DFT results

At the DFT (r2SCAN) level, polar orthorhombic (Pca21) ZrO2 with La on 12.5% of the cation sites and W on 6.25% of the cation sites (stress-free, one quasi-random Zr26La4W2O64 cell, single domain, axis 1 the long one and 3 along the polarization as counted from fluorite) (remark: not checked against measurements) shows an elastic constant C44 of 66 GPa, an elastic constant C55 of 51 GPa and an elastic constant C66 of 84 GPa.

According to DFT (r2SCAN), an O atom (bonded to 2 In and 2 Zn; 2.93 Å from the defect) at an O vacancy holding two H (charge +2; as one H on metal and a hydroxyl; the missing O was bonded to 4 In; nearest metals In at 2.1 Å, In at 2.3 Å, In at 2.3 Å, In at 2.7 Å and Zn at 3.7 Å) in a-In-Zn-O (cation ratio In:Zn = 2:1) (remark: not checked against measurements; a learned potential made the glass; without the cell's charged background, about 0.2 eV higher per unit of positive charge; with the core hole its sign may differ) has an initial-state O 1s binding-energy shift (relative to its element's mean in the defect-free film) of -0.01 eV and an initial-state O 1s binding-energy shift (relative to the same atom without the defect) of 0.21 eV.